Task: estimate the r2SCAN-D4//ωB97X-D3(BJ) result for gaseous TiCpBr3 (name: tribromo(cyclopentadienyl)titanium) (remark: not checked against measurements; this method's vertical and adiabatic electronic energies are in an impossible order, so at least one is poor).
Answer: vertical ionization potential 8.91 eV and IE_ad 9.14 eV

Task: estimate the r2SCAN on HSE06 geometries result for the F(i)-Ca(Ga) complex in GaN (charge -1, spin 1/2, about C1 symmetry, nucleus: N with 4 Ga at 1.94 to 1.96 Å, 2.72 Å from the atom with the most spin).
Answer: local spin population from Voronoi analysis 0.104 electrons

Q: What does rev-vdW-DF2 give for the band of the symmetric B-H stretch of BH2 bonded to B and N (2 modes per cell) at the reacting site after the step N-H* + B2H6 → N-B2H5* + H2 on β-Si3N4(0001) covered with NH2 (6.0 nm⁻²) and NH (6.0 nm⁻²) (simulation cell of 1.5 nm²) (remark: not checked against measurements; the product may have lower forms)?
A: The IR intensity per cell with the field normal to the surface is 17 km/mol.

Task: estimate the PBEsol ΔSCF on r2SCAN+rVV10 geometries result for an F atom (in F4W; bonded to W, and to Ta of the surface; one of 3 alike) of reacted WF6 (split into F4W (on Ta) and 2 × F (on Ta)) on clean Ta(110) (θ = 0.81 nm⁻²) (remark: its lab check passed, but had no case like this; other products may be lower).
Answer: F 1s core-level binding energy (CLBE, Fermi-level reference, aligned to one measured peak) 685.38 eV

Task: estimate the DD-PBE0 on HSE06 geometries result for Ga on Al's site next to Li on Al's site in wurtzite AlN [P63mc] (charge +1, spin 3/2, about Cs symmetry, nucleus: Al with 4 N at 1.87 to 1.89 Å, 1.89 Å from the atom with the most spin, mean of 2 alike).
Answer: ²⁷Al quadrupolar coupling constant 3.98 MHz and local spin population from Voronoi analysis -0.003 electrons

Q: What does rev-vdW-DF2 give for the reaction Ti(CH3)Cp2* → Ti(CH3)(Cp)* + (Cp)* on Si/Ti-terminated Ti5Si3(0001) (remark: this method missed its lab check; the program warned about an electronic state; an adsorbate's ring lies on the surface, and has nearly left its metal; an earlier saddle may be higher)?
A: The forward activation barrier from the adsorbed reactant is 0.68 eV.

Task: estimate the optB86b-vdW result for an antiparallel bilayer of WSi2N4 on MoSi2N4 sliding from AbBcBbA BaAcAaB to AbBcBbA CbBaBbC stacking (stacking written from the bottom layer up, anion sites capitalized, lattice mismatch fully accommodated by strain) (remark: not checked against measurements).
Answer: peak interlayer shear stress (out of AbBcBbA BaAcAaB stacking) 1110 MPa

Task: estimate the PBEsol result for the band of the Ga-O stretch of O bonded to Al, Ga and In (mixed with the symmetric In-O stretch of O bonded to Al, Ga and In; one mode per cell) at the reacting site after the step O-H* + O-AlMe2* → (O)2AlMe* + CH4 (earlier: AlMe3 monomer binds at O-H and loses Me as CH4) on amorphous InGaZnO4 with 6.9 OH per nm² (1.2 nm² cell) (remark: not checked against measurements; one small patch, and a learned potential made the glass; another conformer than in r2SCAN+rVV10; the product may have lower forms; rough, from few k-points).
Answer: per-cell infrared absorption intensity summed over x and y in the surface plane 69 km/mol